CaAu$_{4}$Sb (space group F$\bar{4}$3m) by PET-OMat-S (machine-learned potential) → E$_{form}$ -0.41 eV atom⁻¹
ordered Cd$_{0.75}$Mg$_{0.25}$S$_{0.75}$Te$_{0.25}$ (space group P3m1) by DFT (r2SCAN) → conduction-band effective mass 0.16 m_0
Y$_{3}$SbSe$_{2}$ (space group Immm) by DFT (PBEsol) → compression modulus 78 GPa
silicon phosphide (space group C2/m), uniaxial strain ∥ [010]: +3%, transverse dimensions constant by r²SCAN+D4 → E$_{strain}$ 9.599 meV/atom, longitudinal stress in uniaxial tension (+) or compression (−) 4.794 GPa
VRuIr$_{6}$ (space group P4/mmm) by DFT (PBEsol) → stiffness matrix element C33 603.9 GPa, stiffness matrix element C44 281.3 GPa, ν (Hill average) 0.233, polycrystalline longitudinal sound velocity 5.888 km s⁻¹, transverse sound velocity v$_{t}$ of the polycrystalline aggregate 3.475 km s⁻¹, θ$_{D}$^el 478.4 K
SrPdAl$_{3}$ (space group I4mm), strained +3.38% in shear between [001] and [110] by LAK → computed bandgap energy 0.00 eV
AlB$_{3}$P$_{2}$As$_{2}$ (space group Cmm2), fixed AlB$_{3}$P$_{2}$Sb$_{2}$ cell by DFT (PBEsol) → computed bandgap energy 0.50 eV
KAlS$_{2}$ (space group P$\bar{4}$m2) by PET-OMAD-S (machine-learned potential) → cell volume per atom 25.6 Å3/atom
CsTlTiF$_{6}$ (space group P312) by rSCAN → computed bandgap energy 4.20 eV
Mn$_{2}$GaB$_{6}$ (space group R$\bar{3}$m) by r²SCAN+rVV10 → cell volume per atom 8.7 Å3/atom
ordered Mg$_{0.5}$Hg$_{0.5}$Te (space group P3m1) by DFT (r2SCAN) (remark: without LO-TO splitting) → maximum zone-center phonon frequency (no LO-TO splitting) 264 cm^-1
Cu2In2S3Te (space group C2) by rev-vdW-DF2 (remark: doubtful: the gap is so narrow that the bands may be crossed or inverted) → computed bandgap energy 0.05 eV